{"formula": "amorphous oxide with a metal composition of In:Ga:Zn = 2:3:1", "case": "Ga atom (with a share of the trapped electrons; neighbours O at 1.84, 1.88 and 1.88 Å; nearest metal In at 2.51 Å; 3.6 Å from the defect) at interstitial H (charge -1; as a hydroxyl; nearest metals Zn at 2.3 Å, Zn at 2.4 Å, In at 2.6 Å, Ga at 2.6 Å and Ga at 2.7 Å)", "xc": "DFT (r2SCAN)", "remark": "a learned potential made the glass; metals trap two of the electrons, and in HSE06 such forms are almost never as stable as charge +1; includes a lasting rearrangement of the glass", "change in s-orbital occupation in the atomic sphere relative to the same atom in the defect-free structure": 0.07}
{"formula": "gaseous InI2", "case": "name: indium diiodide", "xc": "G0W0@ωB97X-D3(BJ)//ωB97X-D3(BJ)", "remark": "not checked against measurements", "binding energy of occupied level 7 counted down from the HOMO, degenerate levels counted once [eV]": 11.1, "binding energy of occupied level 8 counted down from the HOMO, degenerate levels counted once [eV]": 13.1, "binding energy of occupied level 9 counted down from the HOMO, degenerate levels counted once [eV]": 13.7, "binding energy of occupied level 10 counted down from the HOMO, degenerate levels counted once [eV]": 20.8, "binding energy of occupied level 11 counted down from the HOMO, degenerate levels counted once [eV]": 21.1, "binding energy of occupied level 12 counted down from the HOMO, degenerate levels counted once [eV]": 25.5}
{"formula": "amorphous oxide with a metal composition of In:Ga:Zn = 2:1:3", "case": "Zn atom (bonded to 4 O; 1.74 Å from the defect) at an O vacancy with two H 3.6 and 3.9 Å away (charge +2; as one H on metal and a hydroxyl; the missing O was bonded to 1 In and 3 Zn; the metals nearest to the vacant site are Zn at 1.7 Å, Zn at 2.2 Å, Zn at 2.2 Å, In at 2.5 Å and Zn at 3.0 Å)", "xc": "DFT (r2SCAN)", "remark": "not checked against measurements; a learned potential made the glass; without the cell's charged background, about 0.2 eV higher per unit of positive charge; with the core hole its sign may differ", "initial-state contribution to the Zn 1s binding energy shift from the average over Zn atoms in the defect-free film [eV]": 0.49, "initial-state contribution to the Zn 1s binding energy shift, referenced to the same atom with no defect present [eV]": 0.52}
{"formula": "(001)-oriented SrVO3/P4mm-PbZr0.5Ti0.5O3/SrVO3 heterostructure with SrO-terminated electrodes under short-circuit boundary conditions", "case": "17 metal-cation planes, (Zr,Ti)O2-ended, ordered alloy, cubic perovskite SrVO3 coherently strained to the film, abrupt and single-domain", "xc": "r2SCAN+rVV10", "remark": "the same calculation in HSE06 missed its lab check; sensitive to spin; carriers spilled into the film in r2SCAN+rVV10, so barriers and fields reflect a pinned band edge, not the interface", "n-type Schottky barrier with polarisation pointing away from the interface [eV]": 1.64, "conduction-band offset from the electrode Fermi level (P toward the interface) [eV]": -0.34, "hole Schottky barrier height with polarization pointing away from the interface [eV]": 1.20, "hole Schottky barrier height with polarization pointing toward the interface [eV]": 3.18}
{"formula": "Mo(110)-electrode/monoclinic HfO2(010)/Mo(110)-electrode structure", "case": "Mo atom (bonded to 1 O at 2.23 Å, 9 Mo at 2.65 to 3.32 Å and 1 Al at 2.71 Å; bonded to the added Al; in the electrode's outer plane) at Al on Mo's site (in the electrode's outer plane) in a stack", "xc": "DFT (r2SCAN)", "remark": "one small model of the interface", "Mo Bader charge (ground state) [e]": -0.18}
{"formula": "Ru2Al3", "sg": "I4/mmm", "case": "free-standing wire, 0.92 nm across and running along [100],, wire stoichiometry Al9Ru6, 15 atoms in the 1D unit cell", "xc": "DFT (r2SCAN)", "remark": "this method missed its lab check on elements' work functions", "WF [eV]": 4.24}
{"formula": "alpha-quartz GeO2", "sg": "P3121", "case": "Sn migration by the interstitial mechanism, path: the lowest for long-range travel along one line, charge +2", "xc": "DFT (r2SCAN)", "remark": "not checked against measurements", "lowest principal value of the elastic dipole difference, saddle point minus orientation-averaged ground state (positive = expansive) [eV]": -6.8, "intermediate principal component of the activation elastic dipole, saddle point minus orientation-averaged ground state (positive if it expands the crystal) [eV]": 0.4, "highest principal value of the activation elastic dipole tensor (saddle point minus orientation-averaged ground state, positive for expansion) [eV]": 5.5}
{"formula": "post-reactive complex for Ti(CH3)Br3 + Al(CH3)3 → Ti(CH3)2Br2 + Al(CH3)2Br (ligand exchange, gas phase)", "case": "total electron spin 0", "xc": "ωB97X-D3(BJ)", "d(Al–Br) for the bond formed by the reaction [angstrom]": 2.43, "Al-Br Mayer bond order (bond formed by the reaction)": 0.60}
{"formula": "bixbyite indium sesquioxide", "sg": "Ia-3", "case": "(N_O + Ti_In) complex, charge 0, C1 symmetry, local vibrational mode: the highest of 3, mainly a stretch of Ti-N", "xc": "DFT (r2SCAN)", "remark": "its lab check passed, but had no case like this; the structure may be metastable in r2SCAN", "harmonic ¹⁴N → ¹⁵N isotope shift for the defect N atom [cm-1]": -19.4, "⁴⁸Ti→⁴⁶Ti isotope shift of the harmonic frequency at one Ti atom 1.85 Å from the defect's N [cm-1]": 1.5}
{"formula": "SiO2/GaN(1-100) interface", "case": "N atom (bonded to 1 Si at 1.76 Å and 3 Ga at 1.92 to 2.02 Å; 2.0 Å from the defect's centre; 0.9 Å into the GaN from the interface) at a Ga dangling bond (backed by three N) (charge 0; spin moment 1 μB; 0.6 Å into the GaN from the interface) in a stack", "xc": "r2SCAN ΔSCF on HSE06 geometries", "remark": "atoms' shifts narrowly missed their lab check; one small model of the interface; the mean of any spin-split line", "defect-induced shift in the N 1s binding energy of the same atom [eV]": -0.08}
{"formula": "cubic SrTiO3", "sg": "Pm-3m", "case": "Cd on Sr's site", "xc": "DD-RSH-CAM", "remark": "the carriers may be the host's own; a charge may not be stable", "highest thermodynamically stable charge state [e]": 2}
{"formula": "SiH3CH3 adsorbed on a silicon-terminated Mo3Si(110) slab precovered with 17.0 oxygen atoms per nm²", "case": "1.35 nm² of surface per periodic cell", "xc": "rev-vdW-DF2", "remark": "the surface itself rearranges; the layer rearranges into a lower form than its reference; it may split as it lands; the layer has a lower arrangement that the search missed; the search may have missed a lower arrangement of the layer; may include a further rebuilding of the surface", "smallest bond length between H of the adsorbate and Si of the surface [angstrom]": 1.68, "C–H bond length in the adsorbate [angstrom]": 1.10, "C–Si bond length in the adsorbate [angstrom]": 1.85, "length of the longest Si-H bond within the adsorbed species [angstrom]": 1.60}
{"formula": "substitutional Mn on a Si site at the C54 TiSi2(001)/Ru(0001) coincidence interface", "case": "substituting on the most compressed Si site, one solute atom per 0.79 nm², matched at 1:3 surface cells, rotated by 29.9°, Ru strained by 2% and 1.4%, with a the shortest axis and c the longest", "xc": "DFT (r2SCAN)", "remark": "not checked against measurements; an idealized interface, with no sites tried inside the Ru", "E_seg vs. substitutional solute in bulk TiSi2 (E_seg < 0: segregation favored) [eV]": -0.71}
{"formula": "bare Rh(111)", "case": "O atom (bonded to 3 Rh of the surface) of the adsorbed product of the step OMe* → O* + CH3* (earlier: OMe is adsorbed alone), coverage 1.01 per nm²", "xc": "RPBE ΔSCF on r2SCAN+rVV10 geometries", "remark": "not checked against measurements; the product may have lower forms", "core-level O 1s binding-energy shift (relative to O bonded to H and C in gaseous MeOH, after adding the adsorbate-free surface's work function) [eV]": -4.22}
{"formula": "1.4×10²¹ cm⁻³ Si-doped InAlP2 (P-4m2 host, In-site dopant fraction 12.5%)", "case": "ordered alloy, periodic dopants in charge state q = 0, undoped lattice parameters from r2SCAN, w/o SOC", "xc": "HSE06 on r2SCAN geometries", "remark": "not checked against measurements", "n/ND": 1, "computed EC − EV of the undoped host [eV]": 2.266}
{"formula": "O2* dissociation to 2 O* on Ru(0001) + 3.1 Me-amd/nm²", "case": "1.59 nm² cell, Me-amd: N,N'-dimethylacetamidinate", "xc": "optB88-vdW//rev-vdW-DF2", "remark": "the same calculation in rev-vdW-DF2 missed its lab check on clean surfaces' barriers; any barrier to entering the layer is left out", "apparent activation energy relative to the gas-phase reactant [eV]": -2.60}
{"formula": "monoclinic ZrO2", "sg": "P21/c", "case": "Sn on Zr's site, net spin 0 μB at charge 0 and 1 μB at charge -1", "xc": "DD-r2SCAN", "remark": "one charge is never the lowest (negative U); such values missed their lab check", "optical ionization energy (vertical) for electron detrapping from charge -1 [eV]": 2.23}
{"formula": "antiferroelectric lead zirconium oxide", "case": "Fe_Pb defect, Wyckoff site 4g, coordinated by 4 O atoms, average bond length 2.50 Å", "xc": "r2SCAN with HSE06 band edges", "remark": "less sure for a partly filled d or f shell; a charge may not be stable; the host's gap is unsure; this method missed its lab check", "(−2/−4) level relative to the valence band maximum [eV]": 3.82, "(−2/−4) level's depth below the conduction band minimum [eV]": 0.03}
{"formula": "wurtzite aluminium nitride", "sg": "P63mc", "case": "(Sc_Al + Si_Al) complex, charge 0, spin 1/2, about C1 symmetry, nucleus: Sc with 4 N at 2.05 to 2.13 Å, part of the defect and with the most spin", "xc": "DD-PBE0 on HSE06 geometries", "remark": "transition-metal guests' couplings missed their lab check; the orbital term is left out, and may be large", "a_iso(⁴⁵Sc) [MHz]": 70.3, "anisotropic hyperfine constant b of ⁴⁵Sc (A∥ = a + 2b) [MHz]": 35.8}
{"formula": "amorphous oxide with a metal composition of In:Ga:Zn = 1:3:6", "case": "O atom (bonded to 1 In and 3 Zn; 2.76 Å from the defect) at an O vacancy holding one H (charge -1; as H on metal; the missing O was bonded to 1 Ga and 3 Zn; nearest metals Zn at 1.9 Å, Zn at 2.0 Å, Ga at 2.1 Å, Zn at 2.7 Å and Ga at 2.8 Å)", "xc": "LAK on r2SCAN geometries", "remark": "such values missed their lab check; a learned potential made the glass; metals trap two of the electrons, and in HSE06 such forms are almost never as stable as charge +1", "¹⁷O C_Q [MHz]": -1.08}
{"formula": "amorphous In-Zn oxide (In:Zn = 2:1)", "case": "In atom (bonded to 6 O at 2.07 to 2.37 Å), defect-free, quenched sample 6", "xc": "r2SCAN with semicore states", "remark": "such values missed their lab check, which had only other elements; a learned potential made the glass", "C_Q(¹¹⁵In) [MHz]": -271}
{"formula": "S-covered TiN(100) at a coverage of 1.4 S atoms/nm², starting from the clean surface", "case": "simulation cell with a 0.71 nm² cross-section parallel to the surface", "xc": "r2SCAN+rVV10", "remark": "a rebuilt layer, which a real surface needn't reach", "number of broken back bonds per cell": 1}
{"formula": "Au", "sg": "Fm-3m", "case": "Ca on Au's site at the coherent twin boundary on (111), relative to its site in the bulk", "xc": "r2SCAN (VASP)", "remark": "not checked against measurements", "relative energy of the site with local hexagonal stacking at a distance of 0.0 Å from the middle of the fault [eV]": -0.022, "segregation energy in a cubic-stacked layer 2.4 Å from the fault centre [eV]": -0.024, "segregation energy in a cubic-stacked layer 4.8 Å from the fault centre [eV]": -0.005}
{"formula": "the reaction SiBr2I2* → SiBr2I* + I* on Mo/Si-terminated tetragonal MoSi2(110)", "xc": "optB88-vdW//rev-vdW-DF2", "remark": "not checked against measurements", "surface reaction energy ΔE, each adsorbate in its own cell [eV]": -0.66}